First-principles data

Within r2SCAN, ordered PbSe$_{0.8}$Te$_{0.2}$ in C2/m, No. 12 (remark: doubtful) is found to have a harmonic mean of the directional hole effective masses of 0.140 mₑ.
Within r2SCAN+D3(BJ), ordered Sn$_{0.5}$Ge$_{0.5}$S$_{0.5}$Se$_{1.5}$ in Pm, No. 6 (remark: doubtful: the gap is so narrow that the bands may be inverted) is found to have a harmonic mean of the directional hole effective masses of 0.483 mₑ.
Ca2Co2BSi in C2/m was studied in PBEsol, where its volume equals 17.4 Å3/atom.
the calcium magnesium rhodium nitride CaMgRh$_2$N$_2$ in P4/mmm, No. 123 was studied in PBEsol, where its ΔE$_f$ equals -0.45 eV/atom.
Within AM05, ordered RbLiZn$_{0.5}$Cd$_{0.5}$Se$_2$ in C222, No. 21 is found to have a ⟨ε$_∞$⟩ of 5.120 and a long-wavelength refractive index n$_∞$ averaged over polarisation directions of 2.263.
ordered Ga$_{0.75}$Al$_{0.25}$P$_{0.5}$Sb$_{0.5}$ in Amm2, No. 38 was studied in r2SCAN+D3(BJ)-ATM, where its theoretical minimum direct band gap equals 0.570 eV.
CaBi$_2$S$_2$O$_2$ in Cm, No. 8 was studied in r2SCAN, where its effective mass of electrons equals 0.58 mₑ.
Within PBEsol, TaNbSiC3 in P3m1 (on the lattice of TaCrSiC3) (remark: without LO-TO splitting) is found to have a highest phonon wavenumber at q = 0 (without LO–TO splitting) of 839 cm⁻¹.
Within SevenNet-l3i5 (machine-learned potential), Ti$_3$Au$_2$ intermetallic in I4/mmm, No. 139 (remark: doubtful: it relaxed to a cell whose proportions differ from the given one's by over 8%; without LO-TO splitting) is found to have a highest phonon wavenumber at q = 0 (without LO–TO splitting) of 229 cm⁻¹.
Hf2Ti2CN3 in Pmmm was studied in PBEsol (remark: without LO-TO splitting), where its highest phonon wavenumber at q = 0 (without LO–TO splitting) equals 710 cm⁻¹.
the strontium cadmium fluoride SrCdF$_4$ in I4$_1$/a, No. 88 (keeping the SrZnF$_4$ lattice) was studied in r2SCAN, where its theoretical minimum direct band gap equals 5.024 eV.
the tin lead silicide Sn$_2$PbSi in P$\bar{6}$m2, No. 187 (under uniaxial strain of -3% in the [0001] direction) was studied in HSE06 (remark: without LO-TO splitting), where its highest phonon wavenumber at q = 0 (without LO–TO splitting) equals 433 cm⁻¹.
rhombohedral boron nitride (under uniaxial strain of +1% in the [11$\bar{2}$0] direction) was studied in rev-vdW-DF2, where its ΔE vs. the undeformed cell equals 2.247 meV/atom and its uniaxial stress (+ tensile, − compressive) equals 8.180 GPa.
NbCr2C2 in R-3m was studied in r2SCAN, where its mass per unit volume equals 6.993 g/cm^3, its mean nearest-neighbour (NN) spacing equals 2.008 Å, its unit-cell parameter a equals 2.971 Å, its unit-cell parameter c equals 20.58 Å and its mean Cr-site bond distance (CN = 3) equals 1.952 Å.
Within SOGGA, full-Heusler YPd$_2$Sn (under 5 GPa pressure) is found to have a density of states N(E) averaged over approximately E$_F$ ± 0.2 eV of 0.499 states/eV per atom and an average electron speed at the Fermi level of 5.007 10⁵ m/s.
Sc2Hf2O7 in C2/m (on the lattice of In2Hf2O7) was studied in evGW@r2SCAN, where its theoretical band gap equals 6.75 eV.